DFT results

Task: estimate the DFT-PBEsol result for Ba3CaZr4O12 in P-42m.
Answer: electron effective mass m* 0.71 m0

Task: estimate the DFT (LDA) result for a 2D slab of In3GaTe4 in Pm (2 layers).
Answer: electron effective mass m* 0.12 m0

Q: What does DFT-PBEsol give for Sn3SiO8 in C2?
A: The electron effective mass m* is 0.51 m0.

Q: What does DFT (LDA) give for Mg2CdZnS2O2 in Pm?
A: The electron effective mass m* is 0.20 m0.